Within one-shot HSE06 on r²SCAN+rVV10 orbitals and geometries, a vacuum-separated ZrO₂ (1̄11) slab containing 5 cation layers and constructed from the monoclinic structure (space group P21/c) (nothing adsorbed on either face) (remark: this method missed its lab check; the k-mesh can miss a band edge) is found to have an average bulk-referenced IP of the two surfaces of 7.89 eV.

a free-standing (010) film of 6 cation layers cut from polar orthorhombic (Pca21) HfO2 (polar axis c, with 1 HF taken up on each face per 26 Å² cell) was studied in one-shot HSE06 on r²SCAN+rVV10 orbitals and geometries (remark: not checked against measurements; sensitive to the arrangement of H; the k-mesh can miss a band edge), where its ionization energy averaged over both surfaces equals 8.93 eV, its electron affinity averaged over both surfaces equals 2.81 eV and its theoretical band gap (counting any surface states) equals 6.12 eV.

Within one-shot HSE06 on r²SCAN+rVV10 orbitals and geometries, a vacuum-separated Hf₀.₅Zr₀.₅O₂ (111) slab containing 5 cation planes and constructed from the non-centrosymmetric orthorhombic structure (space group Pca2_1) (polar c axis, alternating Hf/Zr planes, 2 × (O → NH) per 45 Å² surface cell on each side) (remark: this method missed its lab check; sensitive to the arrangement of H; the k-mesh can miss a band edge) is found to have an IE from the bulk valence band edge (P⁺ face) of 6.18 eV and an ionization energy from the bulk VBM at the negative polar surface of 7.67 eV.